First-principles data

| Crystal | Space group | System | Method | Remark | Result |
|---|---|---|---|---|---|
| Ba2GeNAs | P21/m | - | LDA | doubtful: the gap is so narrow that the bands may be crossed or inverted | calculated band gap 0.02 eV |
| Cd2Zn5S7 | R3m | - | r2SCAN | - | lattice constant a 3.891 Å; lattice constant c 67.69 Å |
| B2 MnPd | - | sodium substitutional on palladium, 1 in 16 | PBEsol | - | density of states within about 0.4 eV of the Fermi level 0.651 states/eV per atom; net spin moment of the cell 0.000 μB |
| TaVWSi6 | Fmm2 | (010) surface, 11.9 Å film | PBEsol | - | work function 4.32 eV |
| Ba2MnO3 | C2/c | S substituting for O (site 2 of 4), 1 in 12 | r2SCAN+rVV10 | not the ground state | calculated widest gap near the Fermi level 1.263 eV; calculated gap between filled and empty levels 1.263 eV |
| Ga2AlNP2 | P3m1 | - | r2SCAN | - | lattice constant a 3.643 Å; lattice constant c 17.96 Å |
| BeAg2SnS4 | I-4 | - | PBEsol | - | calculated band gap 0.87 eV |
| IrCo | R-3m | (0001) surface, 8.3 Å film | LDA | - | work function 5.73 eV |
| CuSiAsS | R3m | - | PBEsol | - | shear modulus (Hill average) 42.35 GPa; Young's modulus (Hill average) 109.2 GPa; elastic constant C11 152.8 GPa; elastic constant C12 64.14 GPa; elastic constant C13 44.38 GPa; elastic constant C33 167.9 GPa |
| BaCo2B2 | I4/mmm | - | r2SCAN | - | volume 14.9 Å³ per atom |
| hexagonal GaN | - | rhenium substitutional on gallium, 1 in 18 | MACE-MPA-0 (machine-learned potential) | - | substitution energy 5.22 eV |
| La4Pt3Cu | Pmm2 | palladium substitutional on platinum (site 3 of 3), 1 in 12 | BEEF-vdW | doubtful: it includes the strain energy of another functional's geometry | substitution energy 0.74 eV |
| TiWN2 | P3m1 | (11-20) surface, 7.6 Å film | HSEsol | doubtful: it includes the strain energy of another functional's geometry | surface energy 1.32 J/m² |
| CoPt2Ni | I4/mmm | - | MVS | - | density of states within about 0.2 eV of the Fermi level 1.166 states/eV per atom; mean Fermi velocity 3.027 10⁵ m/s; spin polarisation near the Fermi level -75.82 %; largest spin moment on one atom 2.236 μB |
| V2WFe | Fm-3m | neutral tungsten vacancy, 32-atom cell | PBEsol | doubtful: the average over energy may be far from the value at the Fermi level itself, and can even change the other way | density of states within about 0.4 eV of the Fermi level 0.804 states/eV per atom |
| Cs2CdGeS2O2 | C2 | - | MACE-MPA-0 (machine-learned potential) | - | formation energy -1.19 eV per atom |